Computed values

| Compound | Symmetry | System | Theory | Result |
|---|---|---|---|---|
| tetragonal Sr₂CuO₂I₂ | I4/mmm | sheet, 1L nanosheet | DFT-LDA | work function 6.33 eV |
| Ta5Ge3 | Fmmm | In substituting for Ge (9-fold site), 1 in 12 | DFT (PBE) | substitution energy 2.15 eV |
| trigonal HfZrTiN₃ | P3m1 | neutral Hf vacancy, 24-site supercell | DFT-LDA | density of states within about 0.4 eV of the Fermi level 0.313 states/eV per atom |
| rhombohedral HfTaC₂ (101̄0) surface | R3̄m | film 5.5 angstroms in thickness | DFT (PBEsol) | surface energy 4.05 J/m² |